DFT results

Q: What does ωB97M-V//ωB97X-D3(BJ) give for the gas-phase dissociation TiCl4(NH3)⁻ → TiCl3(NH3)⁻ + Cl (remark: not checked against measurements; far from the other functionals)?
A: The dissociation energy at 0 K is 4.31 eV.

Task: estimate the DFT-r2SCAN result for an O atom (bonded to 1 In, 1 Ga and 1 Zn at 1.87 to 2.09 Å) in amorphous InGaZnO4 of low density (4.75 g/cm³) (defect-free, quenched sample 2) (remark: such values missed their lab check; a learned potential made the glass).
Answer: quadrupole coupling C_Q of ¹⁷O 5.13 MHz and field-gradient asymmetry η 0.09

Q: What does harmonic transition-state theory on r²SCAN+rVV10//rev-vdW-DF2 give for the reaction Ti(N(CH3)2)(NH2)(Cp)* → Ti(N(CH3)2)Cp(NH)* + H* on N/Ti-terminated TiN(100) (remark: the same calculation in rev-vdW-DF2 missed its lab check on barriers)?
A: The log10 of the forward rate constant in s⁻¹ (200 °C) is 3.8, the log10 of the forward rate constant in s⁻¹ (300 °C) is 5.3, the log10 of the forward rate constant in s⁻¹ (400 °C) is 6.4 and the log10 of the backward rate constant in s⁻¹ (300 °C, per site at unit coverages) is 5.7.

Q: What does DFT-r2SCAN give for Cu$_{2}$ScAl (Fm$\bar{3}$m, no. 225) (r2SCAN structure)?
A: The product ρλ of resistivity and mean free path (constant mean free path) is 12.4 ×10⁻¹⁶ Ω m².

Task: estimate the r²SCAN+rVV10 result for a Cl atom (bonded to W, and to Si of the surface; one of 2 alike) of intact adsorbed WOCl4 on pristine NiSi(010) in the Pnma setting with b as the smallest lattice parameter (coverage 0.89 per nm²) (remark: the thin slab distorts; the surface is metastable, as it has a lower form; at best metastable, as a reacted form is lower).
Answer: bond length Cl-W 2.61 Å, bond length Cl-Si (to the surface) 2.22 Å and height above the adsorbate-free surface's top heavy atom 2.1 Å

Q: What does DD-RSH-CAM give for a Sb-for-Cd substitution in zinc-blende cadmium sulfide (remark: a charge may not be stable)?
A: The emission width at 300 K (electron capture at charge +2) is 0.45 eV.

Q: What does rev-vdW-DF2 with HSE06 band edges give for interstitial P in diamond cubic Si (Fd-3m) (with the pure elements as reservoirs) (remark: a lower state may be missing; not checked against measurements)?
A: The formation energy with Fermi level in mid gap is 3.09 eV and the most stable charge with Fermi level in mid gap is 1 e.

Q: What does PBE0-D3(BJ)//ωB97X-D3(BJ) give for the gas-phase ionizing electron–AlH(NiPr$_{2}$) collision yielding AlH + NiPr$_{2}$⁺ + 2e (fragment ion rearranged) (remark: not checked against measurements)?
A: The thermochemical threshold energy at 0 K is 7.62 eV.

Task: estimate the LAK on r²SCAN geometries result for an O atom (bonded to 3 Ga; 3.62 Å from the defect) (the higher in coupling of 2 such) at interstitial H (charge -1; as a hydroxyl; nearest metals Ga at 2.4 Å, Ga at 2.7 Å, Ga at 2.8 Å, Ga at 2.9 Å and Ga at 3.1 Å) in Ga$_{2}$O$_{3}$ (amorphous) (remark: such values missed their lab check; a learned potential made the glass; metals trap two of the electrons, and in HSE06 such forms are almost never as stable as charge +1).
Answer: quadrupole coupling C_Q of ¹⁷O 5.80 MHz

Task: estimate the DFT-r2SCAN result for the Cu interstitial in ordered Hf$_{0.5}$Zr$_{0.5}$O$_{2}$ (P2$_{1}$, no. 4) (an ordered alloy) (remark: this charge state isn't settled).
Answer: distance from the Cu atom to its nearest neighbour, O (charge -2) 2.03 Å and distance from the Cu atom to its nearest neighbour, O (charge -3) 2.01 Å

Q: What does HSE06 (relaxed in HSE06) + transition-state theory with r²SCAN prefactors give for two H sitting in one O vacancy of amorphous Ga-Zn oxide having Ga:Zn = 1:1 (mean over sites) (remark: a learned potential made the glass; not checked against measurements)?
A: The log10 of the lowest-barrier hop's rate per second (charge 0, from two H on metals to H2, at 100 °C) is -5.0, the log10 of the lowest-barrier hop's rate per second (charge 0, from two H on metals to H2, at 250 °C) is 0.3 and the log10 of the lowest-barrier hop's rate per second (charge 0, from two H on metals to H2, at 400 °C) is 3.3.

Q: What does r²SCAN with HSE06 band edges give for a Cu-for-Ta substitution in B-tantalum pentoxide (remark: less sure for a partly filled d or f shell; the host's gap is unsure; this method missed its lab check)?
A: The transition level above valence band (-3/-4) is 3.97 eV and the transition level below conduction band (-3/-4) is 0.77 eV.

Task: estimate the transition-state theory with Eckart tunneling on ωB97M-V//ωB97X-D3(BJ) result for the gas-phase oxidative addition Rh(MeCp) + Si2H6 → Rh(MeCp)(SiH3)2 (remark: this method missed its lab check on rates; in ωB97M-V at 300 °C it's limited by collisions, so only an upper bound; needs a change of spin, so may be far slower; overstated, as the saddle lies below the reactants; may be far slower at low pressure; a path in another spin may be far faster).
Answer: log10 of the reaction probability per collision (100 °C, triplet path, high-pressure limit) 0.0, log10 of the reaction probability per collision (200 °C, triplet path, high-pressure limit) 0.0, log10 of the reaction probability per collision (300 °C, triplet path, high-pressure limit) 0.0 and log10 of the reaction probability per collision (400 °C, triplet path, high-pressure limit) 0.0

Task: estimate the PBEsol ΔSCF on r²SCAN+rVV10 geometries result for an N atom (bonded to 2 C and Zr, and to Ru of the surface; one of 3 alike) of intact adsorbed Zr(NMe2)4 on bare (0001)-oriented ruthenium surface (coverage 0.99 per nm²) (remark: its lab check passed, but had no case like this).
Answer: core-level N 1s binding energy (from the Fermi level, calibrated to one measured line) 398.75 eV

Task: estimate the RPBE//r²SCAN+rVV10 result for the etch step *IrCl2 + *Cl → IrCl3(g) (the Ir is an adatom, and takes Cl from the terrace) on Ir(111) with a terrace Cl coverage of 5.9 nm⁻² (1.02 nm² cell) (remark: not checked against measurements; the open-shell product is less sure).
Answer: reaction energy (to the separated products) 2.06 eV, desorption energy of the gaseous product 2.43 eV and desorption energy of the gaseous product (from its lowest adsorbed form found) 2.46 eV

Task: estimate the HSE06-D3(BJ)//r²SCAN+rVV10 result for the reaction RuO3(OH)* + H2 → (RuO3(OH)·H2)* (with its H-H bond parted) on AlN(0001), with NH2 on three in four of the top Al atoms and NH3 on the rest, carrying the product of N-H* + RuO4 → N-RuO3(OH)* (1.00 nm² cell) (remark: not checked against measurements; a structure isn't fully relaxed; the polar slab has an unscreened field; the reference surface relaxed to a lower form; the surface rearranged as it relaxed).
Answer: reaction energy (from the separated reactants to the adsorbed products, with the surface annealed) -3.42 eV